At the r2SCAN+rVV10 with HSE06 band edges level, P63/mmc SrIn2P2(0001) grown on P63mc CdS(10-10) shows an Ev(SrIn2P2) - Ev(CdS) of 1.66 eV and an Ec(SrIn2P2) - Ec(CdS) of 0.468 eV.
At the r2SCAN+rVV10 with HSE06 band edges level, a Cmcm ScSi(001) contact to R-3c AlF3(0001), lattice match 3 (remark: this method failed a lab check: a barrier's change between two metals on one substrate) shows a Schottky barrier Φn of 2.48 eV and a Schottky barrier Φp of 8.27 eV.
At the r2SCAN+rVV10 level, Pnma SrZrO3(010) on Fd-3m Ge(110), fit 4 shows a work of interfacial separation of 0.910 J/m^2, a smallest cross-interface atomic separation of 1.89 Å and an interfacial dipole energy of -1.73 eV.
At the an optimally tuned hybrid with spin-orbit coupling level, aluminum tantalate (AlTaO4) (C2/m) shows a calculated band gap of 6.8 eV.
At the HSE06 with spin–orbit coupling level, the Ga0.625In0.375As/Ga0.3125In0.6875As interface, coherently strained to (001)-oriented Ga0.3125In0.6875As shows an Ec(In0.6875Ga0.3125As) - Ec(In0.375Ga0.625As) of -0.0924 eV, an Ev(In0.375Ga0.625As) - Ev(In0.6875Ga0.3125As) of 0.0901 eV, a calculated band gap Eg of Ga0.625In0.375As of 0.460 eV and a calculated band gap Eg of Ga0.3125In0.6875As of 0.457 eV.
At the r2SCAN+rVV10 with HSE06 band edges level, a Pm-3m HfIr3(100) contact to P-31m BaSb2O6(10-12), lattice match 2 (remark: this method failed a lab check: a barrier's change between two metals on one substrate) shows a Schottky barrier Φn of 0.220 eV and a Schottky barrier Φp of 4.65 eV.
According to r2SCAN+rVV10 with HSE06 band edges, a P63/mmc Ta2AlC(0001) contact to I-42d AgGaSe2(103) (remark: this method failed a lab check: a barrier's change between two metals on one substrate) has a Schottky barrier Φn of 0.0795 eV and a Schottky barrier Φp of 1.31 eV.
According to r2SCAN+rVV10 with HSE06 band edges, P213 RuSi(100) grown on P2/c MgWO4(010) has an Ev(RuSi) - Ev(MgWO4) of 3.59 eV and an Ec(RuSi) - Ec(MgWO4) of -0.526 eV.
At the HSE06 with r2SCAN's spin-orbit shift level, monolayer PtSTe stacked on monolayer ZrSSe (remark: unreliable, as it has next to no gap) shows a calculated band gap Eg of ZrSSe of 1.38 eV and a calculated band gap Eg of PtSTe of 1.23 eV.
According to r2SCAN+rVV10, Fm-3m Au(110) on I-42d AgInS2(110) has a smallest cross-interface atomic separation of 2.38 Å and an interfacial dipole energy of -0.381 eV.
At the r2SCAN+rVV10 level, Fm-3m LaSe(100) covered by Pm-3m TiRu(100) shows a work of interfacial separation of 2.55 J/m^2, a smallest cross-interface atomic separation of 2.75 Å and a junction contact potential of 1.57 eV.
According to r2SCAN+rVV10, Fm-3m TiN(100) covered by Pm-3m LuPd(100) has a work of interfacial separation of 2.31 J/m^2, a smallest cross-interface atomic separation of 2.33 Å and a junction contact potential of 0.903 eV.